Simulation summary

hydroxylated m-HfO2(-111) slab with 2.3 singly coordinated and 2.3 bridge-bonded OH groups per nm² of surface, intact adsorbed WCl6, adsorption density 0.76 nm⁻² by r²SCAN on r²SCAN+rVV10 geometries (remark: at best metastable, as a reacted form is lower; a bond of the surface opens) -> shift of the vacuum level by the adsorbate (relative to the adsorbate-free surface) 0.51 eV